Computed values

Compound  Space group  Case  Functional  Remark  Lowest zone-centre optic mode frequency (negative when imaginary) [cm-1]
Zr3Hf3N8  Imm2  -  PET-MAD-S 1.6 (machine-learned potential)  -  78.53
cubic Na₃As  Fm3̄m  -1.5% [110] uniaxial strain, lateral dimensions fixed  DFT-PBEsol  -  89.56
A15 Ti₃Au  -  -  vdW-DF-C09  -  104.6
monoclinic RuAs₄  P2₁/c  -  DFT-PBE  -  97.79
tetragonal InNiSb₂  P4̄m2  -  DFT-PBEsol  -  51.60
RhNiCuAl3  Cmcm  -  SevenNet-0 (machine-learned potential)  doubtful: it relaxed to a cell whose proportions differ from the given one's by over 8%  -65.43
Cu2ScGaO4  P-3m1  -  DFT (r2SCAN)  -  52.46
SnS₂  -  nanosheet, biaxially strained in plane by +1.5%  PBEsol+D3(BJ)  -  197.6
ZnGeN2  R3m  -0.8% biaxial strain in the (0001) plane  PW91  -  120.5
rhombohedral TiBiAl₂O₆  R32  -  MACE-MPA-0 (machine-learned potential)  -  -244.5
K3Cl2Br  P-3m1  -2% biaxial strain in the (0001) plane  CHGNet 0.3.0 (machine-learned potential)  -  54.24
Li2AgSn  F-43m  -  DFT (LDA)  -  133.0
tetragonal Pb₃Si  P4̄m2  -  DFT (LDA)  -  23.15
tetragonal BaAl₄  I4/mmm  -  AM05  -  81.78
orthorhombic ordered Ba₀.₅Sr₀.₅Al₄  Cmmm  -  MACE-MPA-0 (machine-learned potential)  -  69.59
trigonal WSiGe  P3₂12  +1.5% [0001] uniaxial strain, lateral dimensions fixed  MACE-MPA-0 (machine-learned potential)  -  99.02